First-principles data

SiC (P63mc), single Shockley stacking fault (3,1) on (0001), 4H polytype, Zhdanov numbers counted towards the Si face, with 10×10²⁰ free electrons per cm³ by r2SCAN meta-GGA (remark: not checked against measurements) => fault energy per unit area -38.6 mJ/m²
hexagonal ruthenium metal (Ru) (P6_3/mmc), deformation-type intrinsic stacking fault (I2) on (0001), εzz = +3% (z ∥ plane normal), enthalpy at the corresponding fixed σzz by LDA on r2SCAN geometries (remark: not checked against measurements) => fault energy per unit area 531 mJ/m²
InAs (P63mc), I2 stacking fault on (0001) by HSE06 on r2SCAN geometries => fault energy per unit area -27.2 mJ/m²
cubic gallium(III) arsenide (GaAs) (F-43m), (111) intrinsic stacking fault, εxx = εyy = +2%, with x and y in the plane by HSE06 on r2SCAN geometries (remark: not checked against measurements) => fault energy per unit area 57.6 mJ/m²
cubic aluminum nitride (AlN) (F-43m), coherent (111) twin boundary, rotational twin by LDA on r2SCAN geometries (remark: not checked against measurements) => fault energy per unit area -79.3 mJ/m²
hexagonal magnesium metal (Mg) (P6_3/mmc), deformation-type intrinsic stacking fault (I2) on (0001) by PBEsol on r2SCAN geometries (remark: not checked against measurements) => fault energy per unit area 36.0 mJ/m²